Computed values

compound, case, method, remark, result
"GeEt4 adsorbed on hydroxylated α-Al2O3(0001), with 15.3 bridging OH per nm²", "adsorbed as the whole molecule, 0.73 per square nanometre", rev-vdW-DF2//r2SCAN+rVV10, not checked against measurements, adsorption energy (negative if bound) -0.62 eV
"SiH2(NHtBu)2 adsorbed on Si(100)-(2×1), with one H on each dimer atom", "adsorbed as the whole molecule, 0.42 per square nanometre", RPBE-D3//r2SCAN+rVV10, not checked against measurements, adsorption energy (negative if bound) -0.48 eV
"adsorption system of SiH₂ on hydroxylated ZrO₂(1̄11) (monoclinic phase), 4.5 bridging OH nm^-2", "adsorbed as the whole molecule, 0.75 per square nanometre", r2SCAN+rVV10, not checked against measurements; a bond of the surface opens, adsorption energy (negative if bound) -2.74 eV
TiF₄ adsorbed on OH-terminated amorphous HfO₂ (6.7 OH nm⁻²), "adsorbed as the whole molecule, 0.84 per square nanometre", RPBE-D3//r2SCAN+rVV10, "not checked against measurements; partly dissociated, with a bond stretched by over 18%; one small patch, and a learned potential made the glass; a bond of the surface opens", adsorption energy (negative if bound) -1.60 eV
Mo(PF₃)₆ adsorbed on Mo(110) already carrying 4.6 N adatoms per square nanometre, simulation cell of 1.75 nm² in the surface plane, r2SCAN+rVV10//rev-vdW-DF2, the same calculation in rev-vdW-DF2 missed its lab check on clean surfaces; the search may have missed a lower arrangement of the layer, adsorption energy E_ads (negative = bound) -0.78 eV; adsorption energy relative to that on the clean surface (positive = destabilized) -0.12 eV
HF on Co/Si-terminated CoSi(100), -, rev-vdW-DF2, this method missed its lab check, adsorption energy E_ads (negative = bound) -0.27 eV
Si-terminated C49-TiSi₂(021) slab (cell edges a < c < b) with adsorbed TiI₄, -, RPBE//rev-vdW-DF2, the same calculation in rev-vdW-DF2 missed its lab check; the surface itself rearranges, "adsorption energy E_ads (negative = bound) -0.15 eV; reaction energy of formation from solid titanium, gaseous HI and gaseous H₂ -4.52 eV"
SiMe3(NHSiMe3) adsorbed on amorphous SiO2 with 2.1 OSiMe3 and 2.1 OH per nm², "coverage 0.69 per nm², intact", rev-vdW-DF2//r2SCAN+rVV10, "not checked against measurements; one small patch, and a learned potential made the glass; the surface is metastable, as it has a lower form", adsorption energy (negative if bound) -0.66 eV